Simulation summary

| Compound | Case | Functional | Remark | Result |
|---|---|---|---|---|
| amorphous SiO2 surface bearing 4.1 OH groups per nm² | reaction O-H* + Ru(dmpd)2 → O-Ru(dmpd)* + Hdmpd (Ru(dmpd)2 = bis(2,4-dimethylpentadienyl)ruthenium) at a full inhibitor layer of acetic acid (bound by AcOH + OH* → C2H3O2* + H2O; 3.4 per nm²), 1.45 nm² cell, gas at 10 Pa | transition-state theory on HSE06-D3(BJ)//r2SCAN+rVV10 | not checked against measurements; from a constrained structure, not a true saddle; one patch of a glass that a learned potential made; the slab has a lower form; with estimated vibrations | Arrhenius activation energy Ea with the adsorbed state as initial state, T = 250 °C 1.81 eV; decadic logarithm of the rate coefficient in s⁻¹ for reaction out of the adsorbed state at 250 °C -3.9; log10 kr (reverse reaction, kr in s⁻¹) at 250 °C 7.1; log10 of the reactive sticking probability at 250 °C -16.1 |
| amorphous Si3N4 with 4.3 NH2 and 4.3 NH per 100 Å² of surface | reaction N-H* + HfCp(OMe)3 → N-Hf(C5H5)(OMe)2* + MeOH (HfCp(OMe)3 = (cyclopentadienyl)trimethoxohafnium), 1.16 nm² cell, gas at 10 Pa | transition-state theory on HSE06-D3(BJ)//r2SCAN+rVV10 | r2SCAN+rVV10 missed its lab check on sticking probabilities; its edge-sharing tetrahedra may be unusually reactive; one patch of a glass that a learned potential made; the slab has a lower form | Arrhenius activation energy Ea with the adsorbed state as initial state, T = 250 °C 0.61 eV; decadic logarithm of the rate coefficient in s⁻¹ for reaction out of the adsorbed state at 250 °C 7.4; log10 kr (reverse reaction, kr in s⁻¹) at 250 °C 12.7; log10 of the reactive sticking probability at 250 °C -3.4 |
| amorphous Al2O3 surface bearing 7.2 OH groups per nm² | reaction O-H* + SiH3Cl → O-SiH3* + HCl, 1.11 nm² cell, gas at 10 Pa | transition-state theory on rev-vdW-DF2//r2SCAN+rVV10 | this method missed its lab check on sticking probabilities; a higher saddle may lie on the way; includes a surface proton's move; one patch of a glass that a learned potential made; other bonds change too; the saddle may be that of another motion; the slab has a lower form | Arrhenius activation energy Ea with the adsorbed state as initial state, T = 250 °C 0.70 eV; decadic logarithm of the rate coefficient in s⁻¹ for reaction out of the adsorbed state at 250 °C 5.7 |